Calculated properties

* the gas-phase dissociative electron attachment e⁻ + Cu(hfac)2 → Cu(hfac)⁻ + hfac, hfac: hexafluoroacetylacetonato: ωB97M-V//ωB97X-D3(BJ) (remark: not checked against measurements) thermochemical onset at 0 K 1.65 eV
* gas-phase dissociative electron attachment e⁻ + Fe(C2Me2)(CO)4 → Fe(CO)4⁻ + MeC≡CMe, C2Me2: 2-butyne: B2GP-PLYP-D3(BJ)//ωB97X-D3(BJ) (remark: not checked against measurements; the double hybrid and the other functionals disagree; spin-contaminated) thermochemical onset at 0 K 0.39 eV